Computed values

compound & symmetry & functional & result & measured \\
\hline
film of ThS$_{2}$(011) [Pnma] on BaTiO$_{3}$(110) [P4mm] & - & r2SCAN+rVV10 & work of separation 1.49 J/m²; shortest distance across 2.14 Å; interface dipole 1.23 eV & - \\
(10-12)-oriented YAl$_{2}$Si$_{2}$ surface & P-3m1 & DFT-r2SCAN & work function 4.3 eV & - \\
film of ZnS(110) [F-43m] on HgCdTe$_{2}$(100) [P-4m2] [zincblende (110)] & - & r2SCAN+rVV10 & work of separation 0.260 J/m²; shortest distance across 2.64 Å; interface dipole 0.410 eV & - \\
orthorhombic V$_{2}$C & - & DFT-r2SCAN & energy given off on taking up solid Mg 0.00 eV per Mg atom; mass that the first step takes up as Mg 0.0 % & - \\
β-(Al0.125Ga0.875)2O3/β-Al0.75In0.5Ga0.75O3 heterojunction (substrate: β-(Al0.125Ga0.875)2O3(001)) & - & a dielectric-dependent hybrid+SOC & electron barrier from the first layer into the second -0.162 eV; calculated first layer's gap 5.30 eV; calculated second layer's gap 4.99 eV & - \\
film of V$_{3}$Sn(100) [Pm-3n] on Pd$_{4}$S(001) [P-42$_{1}$c] & - & r2SCAN+rVV10 & work of separation 4.42 J/m²; shortest distance across 2.39 Å; contact potential -0.894 eV & - \\
rhombohedral BaSnF6(01-12) on cubic TiCoSb(110) & - & r2SCAN+rVV10 with HSE06 band edges & valence offset (film less substrate) -5.99 eV; conduction offset (film less substrate) 0.365 eV & - \\
Ni$_{2}$Si/Si(111) metal-semiconductor junction & - & r2SCAN with HSE06 band edges & electron barrier 0.314 eV; hole barrier 0.805 eV & Ni2Si on Si: Schottky barrier for electrons 0.66 eV (n-type Si, polycrystalline silicide, same on (111) and (100)) \\
1L-LaOCl/1L-MgPSe$_{3}$ & - & r2SCAN+rVV10 & binding energy 10.6 meV/Å²; spacing 3.55 Å; interface dipole -0.0250 eV & - \\
film of Sc$_{2}$Se$_{3}$(001) [Fddd] on NaI(110) [Fm-3m] & - & r2SCAN+rVV10 & work of separation 0.454 J/m²; shortest distance across 2.93 Å; interface dipole 0.342 eV & - \\
fcc Hf & - & DFT-r2SCAN & density 13.21 g/cm³; energy above competing phases 85 meV/atom; cohesive energy 6.28 eV/atom; states at Fermi level 1.34 per eV per atom & Hf (P63/mmc): cohesive energy 619 kJ/mol (0 K); Hf (hcp, P63/mmc): density 13.31 g/cm³ \\
film of Rb$_{2}$CaH$_{4}$(001) [I4/mmm] on SiO$_{2}$(01-11) [P3$_{2}$21] & - & r2SCAN+rVV10 & shortest distance across 1.47 Å & - \\